DFT results

According to r2SCAN, monoclinic Cd5S2Se4Zn (space group Cm) has a unit-cell parameter a of 15.62 Å, a lattice parameter b of 4.215 Å and a c of 10.06 Å.
At the r2SCAN level, Ru substituting for Co in Heusler MnCo2Si (space group Fm-3m) (1 in 16) shows a unit-cell parameter a of 5.608 Å, an average distance from the impurity site to the 8 nearest atoms of 2.477 Å and a relative change in mean atomic volume of 1.294 %.
According to r2SCAN+D3(BJ), Bi replacing Sn (BiSn) (site 2 of 4) in trigonal GeS4Se6Sn4 (space group P3m1) (on 1 of 12 sublattice sites) has a unit-cell parameter a of 3.726 Å, a c of 30.49 Å, an average distance from the impurity site to the 6 nearest atoms of 2.807 Å and a relative change in mean atomic volume of 0.753 %.
At the r2SCAN level, Sc substituting for Ti in HfTiO4 (space group Pnc2) (1 in 4) shows a unit-cell parameter a of 5.095 Å, a lattice parameter b of 4.779 Å, a c of 5.679 Å, an average distance from the impurity site to the 4 nearest atoms of 2.056 Å and a relative change in mean atomic volume of 2.194 %.
At the r2SCAN level, Ga substituting for In (next to 1 In and 11 Pd) in Pd13In3 (space group Amm2) (1 in 6) shows a unit-cell parameter a of 8.146 Å, a lattice parameter b of 7.505 Å, a c of 8.161 Å, an average distance from the impurity site to the 12 nearest atoms of 2.777 Å and a relative change in mean atomic volume of -0.998 %.
According to r2SCAN, tetragonal AgCaCu4 (space group I-4m2) has a unit-cell parameter a of 5.018 Å, a c of 7.134 Å, a density of 7.435 g/cc, an avg. NN distance rNN of 2.639 Å and an avg. distance from Cu to its 6 NNs of 2.513 Å.
According to r2SCAN, tetragonal Mg3RuSc2 (space group P4/mmm) has a unit-cell parameter a of 9.734 Å and a c of 11.91 Å.
At the r2SCAN level, rhombohedral In2SeTe (space group R-3m) shows a unit-cell parameter a of 4.293 Å and a c of 20.82 Å.
At the HSE06 level, rhombohedral Cd3MgSTe3 (space group R3m) shows a unit-cell parameter a of 4.502 Å, a c of 44.19 Å, a density of 4.987 g/cc, an avg. NN distance rNN of 2.714 Å and a shortest nearest-neighbor distance of 2.543 Å.
At the r2SCAN level, Mn replacing Sn (MnSn) (site 1 of 2) in tetragonal GeSn (space group P-4m2) (on 1 of 16 sublattice sites) shows a unit-cell parameter a of 4.272 Å, a c of 12.49 Å, an average distance from the impurity site to the 4 nearest atoms of 2.590 Å and a relative change in mean atomic volume of -1.275 %.
At the r2SCAN level, Ga substituting for Si in Sr3Fe3Si2NbO14 (space group P321) (1 in 6) (remark: not the ground state) shows a unit-cell parameter a of 8.314 Å, a c of 5.150 Å, an average distance from the impurity site to the 4 nearest atoms of 1.843 Å and a relative change in mean atomic volume of 0.101 %.
At the r2SCAN level, Sb replacing Te (SbTe) (site 6 of 7) in rhombohedral Cd5Mg2Te7 (space group R3m) (on 1 of 21 sublattice sites) shows a unit-cell parameter a of 4.612 Å, a c of 79.31 Å, an average distance from the impurity site to the 4 nearest atoms of 2.776 Å and a relative change in mean atomic volume of -0.140 %.
At the PBEsol level, Fe substituting for Mn in MnBi2S4 (space group I41/amd) (1 in 4) shows a unit-cell parameter a of 7.830 Å, a c of 11.06 Å, an average distance from the impurity site to the 4 nearest atoms of 2.262 Å and a relative change in mean atomic volume of -1.123 %.
At the r2SCAN level, trigonal As2KPb2Rb (space group P3m1) shows a unit-cell parameter a of 4.327 Å and a c of 12.76 Å.
At the r2SCAN level, LaAgZn2 (space group Pnma) shows a unit-cell parameter a of 7.076 Å, a lattice parameter b of 4.537 Å, a c of 10.38 Å, a density of 7.527 g/cc, an avg. NN distance rNN of 2.761 Å and a shortest nearest-neighbor distance of 2.624 Å.
At the r2SCAN level, tetragonal BiPd4Pt4 (space group I4/mmm) shows a unit-cell parameter a of 8.519 Å, a c of 3.966 Å, a density of 16.33 g/cc, an avg. NN distance rNN of 2.778 Å and a shortest nearest-neighbor distance of 2.764 Å.
According to r2SCAN, MgPb4S5 (space group Immm) has a unit-cell parameter a of 4.062 Å, a lattice parameter b of 5.891 Å and a c of 20.88 Å.
At the r2SCAN level, rhombohedral Al3MoSc2 (space group R-3m) shows a unit-cell parameter a of 5.355 Å and a c of 13.08 Å.
At the r2SCAN level, S replacing O (SO) (site 2 of 3) in monoclinic Ge2InKO6 (space group C2/c) (on 1 of 24 sublattice sites) shows a unit-cell parameter a of 10.43 Å, a lattice parameter b of 9.544 Å, a c of 5.756 Å, an average distance from the impurity site to the 2 nearest atoms of 2.185 Å and a relative change in mean atomic volume of 2.542 %.
At the r2SCAN level, tetragonal BiCa2Pd9 (space group P4/mmm) shows a unit-cell parameter a of 4.092 Å and a c of 12.28 Å.
According to r2SCAN+D3(BJ), AlPSe3 (space group C2/m) has a unit-cell parameter a of 17.06 Å, a lattice parameter b of 3.457 Å and a c of 10.01 Å.
At the r2SCAN level, tetragonal AlPt3 (space group I4/mcm) shows a unit-cell parameter a of 5.471 Å and a c of 7.884 Å.
At the r2SCAN level, Hf3Ti2Pt3 (space group P63/mcm) shows a unit-cell parameter a of 8.043 Å and a c of 5.114 Å.
According to HSE06, triclinic FrGaSSe (space group P-1) has a unit-cell parameter a of 6.087 Å, a lattice parameter b of 7.472 Å, a c of 7.563 Å, a density of 4.770 g/cc, an avg. NN distance rNN of 2.690 Å and a shortest nearest-neighbor distance of 2.290 Å.